Computed values

DFT-r2SCAN run on amorphous indium zinc oxide with an atomic In:Zn ratio of 1:1, In atom (bonded to 5 O; 3.46 Å from the defect) at an O vacancy holding one H (charge +1; as H on metal; the missing O was bonded to 3 In and 1 Zn; nearest metals Zn at 2.0 Å, In at 2.2 Å, In at 2.2 Å, In at 2.7 Å and Zn at 3.3 Å) (remark: such values missed their lab check, which had only other elements; a learned potential made the glass) finished: quadrupole coupling C_Q of ¹¹⁵In = 228 MHz, field-gradient asymmetry η = 0.17
HSE06 on r2SCAN geometries run on amorphous mixed oxide of indium, gallium and zinc in the atomic proportions 1:2:1, In atom (bonded to 5 O at 2.04 to 2.24 Å), defect-free, quenched sample 1 (remark: such values missed their lab check, which had only other elements; a learned potential made the glass) finished: quadrupole coupling C_Q of ¹¹⁵In = -396 MHz
LAK on r2SCAN geometries run on low-density a-InGaZnO4 (ρ = 4.75 g/cm³), In atom (bonded to 6 O at 2.14 to 2.29 Å), defect-free, quenched sample 8 (remark: such values missed their lab check, which had only other elements; a learned potential made the glass; the sign means little, as η is near 1) finished: quadrupole coupling C_Q of ¹¹⁵In = -135 MHz
HSE06 on r2SCAN geometries run on amorphous In-Ga-Zn oxide (In:Ga:Zn = 2:1:1), In atom (bonded to 6 O at 2.09 to 2.60 Å), defect-free, quenched sample 7 (remark: such values missed their lab check, which had only other elements; a learned potential made the glass) finished: quadrupole coupling C_Q of ¹¹⁵In = -217 MHz
DFT-r2SCAN run on amorphous mixed oxide of indium, gallium and zinc in the atomic proportions 4:1:1, In atom (bonded to 6 O; 3.53 Å from the defect) at an O vacancy (charge 0; the missing O was bonded to 1 In and 2 Ga; nearest metals Ga at 1.4 Å, In at 1.9 Å, Ga at 2.0 Å, In at 3.5 Å and In at 3.6 Å) (remark: such values missed their lab check, which had only other elements; a learned potential made the glass) finished: quadrupole coupling C_Q of ¹¹⁵In = -93 MHz, field-gradient asymmetry η = 0.70
r2SCAN with semicore states run on amorphous mixed oxide of indium, gallium and zinc in the atomic proportions 10:1:1, In atom (bonded to 6 O at 2.13 to 2.29 Å), defect-free, quenched sample 1 (remark: such values missed their lab check, which had only other elements; a learned potential made the glass) finished: quadrupole coupling C_Q of ¹¹⁵In = -237 MHz
r2SCAN with semicore states run on amorphous In-Ga-Zn oxide (In:Ga:Zn = 3:1:2), In atom (bonded to 5 O at 2.06 to 2.30 Å), defect-free, quenched sample 3 (remark: such values missed their lab check, which had only other elements; a learned potential made the glass) finished: quadrupole coupling C_Q of ¹¹⁵In = 183 MHz
LAK on r2SCAN geometries run on amorphous mixed oxide of indium, gallium and zinc in the atomic proportions 3:2:1, In atom (bonded to 6 O at 2.11 to 2.57 Å), defect-free, quenched sample 2 (remark: such values missed their lab check, which had only other elements; a learned potential made the glass) finished: quadrupole coupling C_Q of ¹¹⁵In = 282 MHz
DFT-r2SCAN run on amorphous mixed oxide of indium, gallium and zinc in the atomic proportions 5:1:3, In atom (bonded to 6 O at 2.07 to 2.31 Å), defect-free, quenched sample 1 (remark: such values missed their lab check, which had only other elements; a learned potential made the glass) finished: quadrupole coupling C_Q of ¹¹⁵In = 217 MHz, field-gradient asymmetry η = 0.32
LAK on r2SCAN geometries run on amorphous In2O3, In atom (bonded to 5 O; to 6 O without the defect; 2.37 Å from the defect) at an O vacancy holding one H (charge +1; as H on metal; the missing O was bonded to 4 In; nearest metals In at 2.0 Å, In at 2.1 Å, In at 2.4 Å, In at 2.4 Å and In at 3.7 Å) (remark: such values missed their lab check, which had only other elements; a learned potential made the glass) finished: quadrupole coupling C_Q of ¹¹⁵In = -120 MHz
DFT-r2SCAN run on amorphous mixed oxide of indium, gallium and zinc in the atomic proportions 2:1:2, In atom (bonded to 6 O; 2.84 Å from the defect) at interstitial H (charge -1; as a hydroxyl; nearest metals Zn at 2.3 Å, In at 2.5 Å, Zn at 2.5 Å, In at 2.6 Å and Ga at 2.7 Å) (remark: such values missed their lab check, which had only other elements; a learned potential made the glass; it may ionize in a larger cell; metals trap two of the electrons, and in HSE06 such forms are almost never as stable as charge +1; includes a lasting rearrangement of the glass) finished: quadrupole coupling C_Q of ¹¹⁵In = 151 MHz, field-gradient asymmetry η = 0.86
DFT-r2SCAN run on amorphous mixed oxide of indium, gallium and zinc in the atomic proportions 2:3:1, In atom (bonded to 5 O; 3.79 Å from the defect) at an O vacancy (charge 0; the missing O was bonded to 1 In and 2 Ga; nearest metals Ga at 1.4 Å, Ga at 1.7 Å, In at 2.3 Å, Ga at 3.5 Å and Zn at 3.6 Å) (remark: such values missed their lab check, which had only other elements; a learned potential made the glass) finished: quadrupole coupling C_Q of ¹¹⁵In = -95 MHz, field-gradient asymmetry η = 0.59
r2SCAN with semicore states run on amorphous indium zinc oxide with an atomic In:Zn ratio of 5:1, In atom (bonded to 5 O at 2.07 to 2.30 Å), defect-free, quenched sample 2 (remark: such values missed their lab check, which had only other elements; a learned potential made the glass) finished: quadrupole coupling C_Q of ¹¹⁵In = -237 MHz
HSE06 on r2SCAN geometries run on amorphous In-Ga-Zn oxide (In:Ga:Zn = 3:1:1), In atom (bonded to 6 O at 2.13 to 2.20 Å), defect-free, quenched sample 1 (remark: such values missed their lab check, which had only other elements; a learned potential made the glass; the sign means little, as η is near 1) finished: quadrupole coupling C_Q of ¹¹⁵In = -133 MHz
LAK on r2SCAN geometries run on amorphous indium gallium oxide with an atomic In:Ga ratio of 2:1, In atom (bonded to 5 O; to 6 O without the defect; 2.65 Å from the defect) at an O vacancy (charge +2; the missing O was bonded to 3 In and 1 Ga; nearest metals Ga at 2.1 Å, In at 2.4 Å, In at 2.6 Å, Ga at 3.2 Å and In at 3.3 Å) (remark: such values missed their lab check, which had only other elements; a learned potential made the glass; the sign means little, as η is near 1) finished: quadrupole coupling C_Q of ¹¹⁵In = -186 MHz
HSE06 on r2SCAN geometries run on amorphous indium zinc oxide with an atomic In:Zn ratio of 1:5, In atom (bonded to 5 O; 3.12 Å from the defect) at interstitial H (charge +1; as a hydroxyl; nearest metals Zn at 2.4 Å, Zn at 2.5 Å, Zn at 2.6 Å, Zn at 2.6 Å and Zn at 2.7 Å) (remark: such values missed their lab check, which had only other elements; a learned potential made the glass; includes a lasting rearrangement of the glass) finished: quadrupole coupling C_Q of ¹¹⁵In = -117 MHz
HSE06 on r2SCAN geometries run on amorphous mixed oxide of indium, gallium and zinc in the atomic proportions 5:1:6, In atom (bonded to 5 O; 2.78 Å from the defect) at interstitial H (charge +1; as a hydroxyl; nearest metals Zn at 2.2 Å, Zn at 2.3 Å, Zn at 2.4 Å, In at 2.8 Å and In at 2.9 Å) (remark: such values missed their lab check, which had only other elements; a learned potential made the glass) finished: quadrupole coupling C_Q of ¹¹⁵In = 334 MHz
LAK on r2SCAN geometries run on amorphous indium gallium oxide with an atomic In:Ga ratio of 3:1, In atom (bonded to 5 O at 2.08 to 2.31 Å), defect-free, quenched sample 3 (remark: such values missed their lab check, which had only other elements; a learned potential made the glass) finished: quadrupole coupling C_Q of ¹¹⁵In = -303 MHz